Simulation summary

[HSE06 on r2SCAN geometries] a-InGaZnO₄ (cooling rate 3 K/ps), In atom (bonded to 6 O; 3.97 Å from the defect) at interstitial H (charge -1; as H on metal; nearest metals Zn at 1.6 Å, Zn at 1.8 Å, Ga at 2.8 Å, Ga at 3.0 Å and In at 3.1 Å) (remark: such values missed their lab check, which had only other elements; a learned potential made the glass; usually not the lowest form at this charge): quadrupole coupling C_Q of ¹¹⁵In = 182 MHz
[PBEsol on r2SCAN+rVV10 geometries] freestanding (001)-oriented ZrO₂ thin film 6 cation layers thick, cut from the ferroelectric orthorhombic Pca2_1 phase, polar direction c, 27 Å² surface cell with 1 H⁺ attached to the negative face and 1 Cl⁻ to the positive face (remark: not checked against measurements; rough, as the bare film leaves this phase): energy change from the bare film (per pair of charges put on the faces, taking up HCl, negative if favorable) = -1.709 eV
[LAK on r2SCAN geometries] amorphous In-Ga-Zn oxide (In:Ga:Zn = 1:1:2), O atom (bonded to 1 In and 3 Zn; to 1 In and 2 Zn without the defect; 2.41 Å from the defect) at interstitial H (charge -1; as H on metal; nearest metals In at 1.8 Å, In at 2.0 Å, In at 2.9 Å, Zn at 3.0 Å and Zn at 3.0 Å) (remark: such values missed their lab check; a learned potential made the glass; usually not the lowest form at this charge; includes a lasting rearrangement of the glass; the sign means little, as η is near 1): quadrupole coupling C_Q of ¹⁷O = 2.98 MHz
[HSE06 on r2SCAN geometries] non-crystalline In–Ga–Zn oxide with [In]:[Ga]:[Zn] = 1:2:1, O atom (bonded to 1 In, 1 Ga and 1 Zn; 3.50 Å from the defect) at interstitial H (charge -1; as a hydroxyl; nearest metals Zn at 2.5 Å, Zn at 2.5 Å, Zn at 2.5 Å, Ga at 3.2 Å and Ga at 3.2 Å) (remark: such values missed their lab check; a learned potential made the glass; metals trap two of the electrons, and in HSE06 such forms are almost never as stable as charge +1; includes a lasting rearrangement of the glass): quadrupole coupling C_Q of ¹⁷O = 5.09 MHz
[optB88-vdW on rev-vdW-DF2 geometries] bare α-Al2O3(0001), ordered monolayer of the phosphonic acid C11H25O3P (R-PO(OH)2 → RPO3H* + H*, R = undecyl, H* on a surface anion) (remark: not checked against measurements; a small difference, which magnifies errors; at one density or more, protons moved, so the layer isn't quite the equation's product; at one density or more, includes a rearrangement of the surface): reaction energy per added molecule (on going from 2.56 to 3.41 per nm², negative if favourable) = -3.0 eV, reaction energy per added molecule (on going from 3.41 to 5.11 per nm², negative if favourable) = -4.6 eV
[PBE0-D3(BJ)//ωB97X-D3(BJ)] the gas-phase dissociative electron attachment e⁻ + SiBr3I → SiBr2I + Br⁻ (remark: not checked against measurements): thermochemical threshold energy at 0 K = 0.36 eV
[DFT (r2SCAN)] Si substituting for Cu at the coincidence interface of Al-terminated θ-CuAl2(001) with O-terminated α-quartz SiO2(0001), substituting for Cu 2.1 Å from the interface plane, one solute atom per 1.08 nm², matched at 3:5 surface cells, rotated by 15°, SiO2 strained by 3.5% and -0.4% (remark: not checked against measurements; an idealized interface, with no sites tried inside the SiO2; the partner has distorted): segregation energy from a substitutional site in bulk CuAl2 (negative if bound) = -0.18 eV
[PBEsol ΔSCF on r2SCAN geometries] zinc-blende SiGe (space group F4̄3m), interstitial H, an ordered alloy, charge -1, atom: Ge with 4 Si at 2.42 to 2.63 Å, 4.2 Å from the defect (remark: such values missed their lab check; one k-point can split like atoms by about 0.3 eV): core-level Ge 2p binding-energy shift (relative to the perfect crystal) = -0.67 eV
[HSE06 + Boltzmann transport with a constant relaxation time] InCu₄Ca (space group F4̄3m), r2SCAN-optimized geometry (remark: the same calculation in r2SCAN missed its lab check on Hall coefficients for a constant mean free path; the mean Hall coefficient's sign depends on the scattering that is assumed): ordinary weak-field Hall coefficient at 295 K (negative if electron-like) = -0.625 ×10⁻¹⁰ m³/C
[r2SCAN+rVV10] Zr-doped SrTiO₃ perovskite (1 Zr replacing Ti per 4 f.u.), coherently strained (110) film, biaxial ε_∥ = +2%, P1 symmetry (remark: not checked against measurements; for one orientation of the dopants): mean bond length of Sr = 2.756 Å, shortest bond of Sr = 2.546 Å, effective coordination number of Sr = 10.5, largest displacement of Sr from its ideal site = 0.15 Å, mean bond length of Zr = 2.084 Å, shortest bond of Zr = 2.066 Å
[B2GP-PLYP-D3(BJ)//ωB97X-D3(BJ)] gas-phase dissociative ionization e⁻ + SbH2(iPr) → SbH2 + iPr⁺ + 2 e⁻ (remark: not checked against measurements): thermochemical threshold energy at 0 K = 9.42 eV
[r2SCAN+rVV10] bare Mo(110), reaction MoO2Cl2 → MoO2Cl* + Cl* at a full inhibitor layer of N,N-dimethylaniline (bound by PhNMe2 → C8H10N* + ½ H2; 2.0 per nm²), 1.54 nm² cell (remark: not checked against measurements; a higher saddle may lie on the way; from a constrained structure, not a true saddle): transition-state energy (relative to the separated reactants) = -1.99 eV, activation barrier (from the adsorbed state) = 1.22 eV
[transition-state theory on RPBE with r2SCAN+rVV10's prefactor] single Ru adatom on TiN(111) with 1 ML of O occupying the sites of the next N layer (remark: the same calculation in r2SCAN+rVV10 missed its lab check on barriers; an idealized termination): rate per path of hopping in the easiest direction (25 °C) = 160 s⁻¹, rate per path of hopping in the easiest direction (100 °C) = 20000 s⁻¹, rate per path of hopping in the easiest direction (250 °C) = 4.8e+06 s⁻¹, rate per path of hopping in the easiest direction (400 °C) = 1e+08 s⁻¹
[r2SCAN+rVV10//rev-vdW-DF2] BOC(CH3)(CHC(CH3)(O)) adsorbed on Ni(111) (remark: the same calculation in rev-vdW-DF2 missed its lab check; some starts fell apart, so it may be short-lived): formation energy (against BH3(g), H2O(g), CH4(g) and H2(g)) = 3.09 eV
[DFT-PBEsol] wurtzite AlN, (0001) film at +3% biaxial strain (remark: not checked against measurements): longitudinal sound speed along c at open circuit = 10.08 km/s
[r2SCAN on HSE06 geometries] bixbyite In₂O₃ (space group Ia3̄), defect pair of an O-site vacancy and a C-on-O substitution, q = +1, S = 1/2, approximately C1 symmetry (remark: this charge is never the stable one): net spin on all the C atoms = 0.73 electrons, net spin on all the In atoms = 0.05 electrons, net spin on all the O atoms = 0.23 electrons
[r2SCAN+rVV10] α-quartz SiO₂(0001) slab at a geminal hydroxyl coverage of 9.7 OH/nm², etch step (*O)2SiF2 + Cl2(g) → (*O)SiClF2 + *OCl (Cl2 breaking the Si-O back bond), 1.44 nm² slab model (remark: a ligand bridges two atoms, which the equation doesn't show): length of the new Si-Cl bond in the product = 2.11 Å, length of the new O-Cl bond in the product = 1.68 Å
[DFT (r2SCAN)] non-crystalline In–Ga–Zn oxide with [In]:[Ga]:[Zn] = 4:2:3, O atom (bonded to 3 In and 1 Ga at 1.95 to 2.21 Å), pristine, quenched model 5 (remark: such values missed their lab check; a learned potential made the glass): quadrupole coupling C_Q of ¹⁷O = -2.40 MHz, field-gradient asymmetry η = 0.53
[r2SCAN+rVV10] wz-GaN with a cation-site Sc concentration of 33.3%, (0001) layer under equibiaxial strain of +3%, one Ga₃₂Sc₁₆N₄₈ special quasi-random cell, domain-wall-free polarity inversion through the h-BN-like layered structure: volume per cation site (at the transition state) = 23.14 Å³, c/a ratio (at the transition state) = 1.362, calculated band gap (at the transition state) = 2.21 eV
[ωB97M(2)//PBE0-D3(BJ)] gas-phase reaction Rh(iPr-amd)(CO)2 → Rh(iPr-amd)(CO) + CO, iPr-amd: N,N'-diisopropylacetamidinato (remark: not checked against measurements): bond dissociation enthalpy at 298 K = 224.7 kJ/mol
[r2SCAN ΔSCF on HSE06 geometries] SiO₂/4H-SiC structure (polar faces) after nitridation, C atom (bonded to 1 C at 1.67 Å and 3 Si at 1.89 to 1.92 Å; 0.0 Å from the defect's centre; at the interface at the Si face (0001) of 4H-SiC) at a C dangling bond (backed by three Si, a C adatom over a second-layer C) (charge +1; at the interface at the Si face (0001) of 4H-SiC) in a stack (remark: atoms' shifts narrowly missed their lab check; one small model of the interface): core-level C 1s binding-energy shift (relative to the same atom without the defect) = 1.64 eV
[RPBE//r2SCAN+rVV10] amorphous HfF₄, reaction Hf(hfac)* + 3 F* → Hf vacancy + HfF3(hfac)(g) at a top Hf atom (originally bonded to 6 F), A = 1.39 nm² per surface cell (remark: not checked against measurements; one site of one small amorphous model): desorption energy of the etch product = 0.73 eV
[RPBE on PBEsol geometries] Ru (space group P6₃/mmc), substitutional Cu on the Ru site at a prismatic ⟨a⟩ edge dislocation, slip vector 1/3⟨11-20⟩, slip plane (11̄00), dislocation line parallel to [0001], linear defect density 1 per 8.5 Å (remark: the same calculation in r2SCAN missed its lab check in other metals): binding energy to the dislocation (positive if they attract) = 0.74 eV
[r2SCAN-D4//PBE0-D3(BJ)] gas-phase reaction GeMe2F2 → GeMeF2 + Me: bond dissociation enthalpy at 298 K = 317.1 kJ/mol
[optB88-vdW//r2SCAN+rVV10] clean W(110) surface, butanal adsorbed, slab cell with a surface area of 1.13 nm² (remark: not checked against measurements): molecular adsorption energy (negative if bound) = -2.26 eV
[CCSD(T)//ωB97X-D3(BJ)] gaseous GeH2F2, name: difluorogermane: vertical ionization energy = 13.09 eV
[HSE06 on r2SCAN geometries] non-crystalline In–Ga–Zn oxide with [In]:[Ga]:[Zn] = 2:1:3, Ga atom (bonded to 4 O; to 5 O without the defect; 3.24 Å from the defect) at an O vacancy (charge +2; the missing O was bonded to 1 In, 1 Ga and 2 Zn; nearest metals Zn at 1.8 Å, In at 2.1 Å, Zn at 2.5 Å, Ga at 2.7 Å and Zn at 3.1 Å) (remark: such values missed their lab check; a learned potential made the glass; includes a lasting rearrangement of the glass): quadrupole coupling C_Q of ⁷¹Ga = 20.4 MHz
[r2SCAN+rVV10] clean Cu(111) surface, reaction RuO4 → RuO4* (between the inhibitors) at a full inhibitor layer of aniline (bound by aniline → C6H6N* + ½ H2; 5.4 per nm²), less one molecule per cell,, slab cell with a surface area of 1.48 nm² (remark: not checked against measurements; the adsorbed precursor is ionized, so this holds only at about one per cell; the top may be a constrained point on the way into the layer): activation barrier (from the adsorbed state) = 0.87 eV
[r2SCAN+rVV10] Hf-doped SrTiO₃ perovskite (3 Hf replacing Ti per 8 f.u.), P1, one SQS, σ_ij = 0 (remark: not checked against measurements): effective coordination number of Hf = 6, largest displacement of Hf from its ideal site = 0.03 Å, mean bond length of Ti = 1.954 Å, shortest bond of Ti = 1.871 Å, effective coordination number of Ti = 5.7, largest displacement of Ti from its ideal site = 0.13 Å
[PBE0-D3(BJ)//ωB97X-D3(BJ)] gaseous SiEtF3, name: ethyltrifluorosilane (remark: not checked against measurements): vertical ionization energy = 11.80 eV, adiabatic ionization energy = 10.64 eV
[CCSD(T)//ωB97X-D3(BJ)] gas-phase dissociative electron attachment e⁻ + GaMe(OEt) → GaMe + OEt⁻ (remark: not checked against measurements): thermochemical threshold energy at 0 K = 0.69 eV
[PBE0-D3(BJ)/SMD//B3LYP-D4] aqueous cleavage of the Sn-O bond of Sn(CH3)(OH)2-OSn(OH)2CH3 (a cluster model of a tin-oxo resist) by acetic acid, explicit solvation by 3 further H2O, 1 mol dm⁻³ etchant, mechanism in which the metal first coordinates the new ligand (remark: this method missed its lab check; no saddle was found, so a constrained structure stands in for it; includes the metal's uptake of water; the metal may hold too few waters; forms with a further bridge, which can be much lower, were left out): Gibbs energy of the first transition state relative to the separated reactants (Sn-O forms, 25 °C) = 4.6 kJ/mol, Gibbs energy of the second transition state relative to the separated reactants (Sn-O forms and Sn-O breaks, 25 °C) = -1.6 kJ/mol